Computed values

Formula  Case  Theory  Remark  Result
P_Si–H near the interface of HfO₂/SiO₂ on Si₀.₇₅Ge₀.₂₅(001) biaxially strained to Si  d = 2.1 Å into Si₀.₇₅Ge₀.₂₅, measured from interface 1 (SiO₂ on the upper (001) face of Si₀.₇₅Ge₀.₂₅)  DFT-HSE06  one site in one model; includes a wider rearrangement of the stack; not checked against measurements  binding energy (positive if bound) relative to a free H atom (charge 0 before and after) 3.00 eV; binding energy (positive if bound) relative to a free H atom (Fermi level at the VBM of Si0.75Ge0.25) 2.47 eV; binding energy (positive if bound) relative to a free H atom (Fermi level at mid-gap of Si0.75Ge0.25) 2.92 eV; binding energy (positive if bound) relative to a free H atom (Fermi level at the CBM of Si0.75Ge0.25) 3.00 eV
substitutional carbon (C_O) with additional hydrogen near the a-HfO₂/a-InGaZnO₄ heterointerface  6.7 Å from interface 1 on the amorphous InGaZnO₄ side  DFT-r2SCAN  one site in one model; includes a wider rearrangement of the stack; an unsure charge correction; the passivant doesn't stay bonded at the defect; a nearby site is lower; a lower state of another sort isn't counted; not checked against measurements  binding energy (positive if bound) relative to a free H atom (Fermi level at the VBM of amorphous InGaZnO4) 3.52 eV; binding energy (positive if bound) relative to a free H atom (Fermi level at mid-gap of amorphous InGaZnO4) 2.76 eV; binding energy (positive if bound) relative to a free H atom (Fermi level at the CBM of amorphous InGaZnO4) 2.01 eV
substitutional carbon (C_O) with additional hydrogen near the a-HfO₂/a-InGa₃Zn₂O₈ heterointerface  1.9 Å from interface 1 on the amorphous InGa₃Zn₂O₈ side  DFT-HSE06  one site in one model; includes a wider rearrangement of the stack; an unsure charge correction; the passivant doesn't stay bonded at the defect; not checked against measurements  binding energy (positive if bound) relative to a free H atom (Fermi level at the VBM of amorphous InGa3Zn2O8) 5.42 eV; binding energy (positive if bound) relative to a free H atom (Fermi level at mid-gap of amorphous InGa3Zn2O8) 3.99 eV
S on N's site with added H near the interface of Al2O3 on GaN(0001)  Ga-face GaN(0001)/Al₂O₃, interface no. 1, 4.1 Å on the GaN side  DFT-HSE06  one site in one model; not checked against measurements  binding energy (positive if bound) relative to a free H atom (charge +1 before and after) -0.48 eV; binding energy (positive if bound) relative to a free H atom (Fermi level at the CBM of GaN) 1.15 eV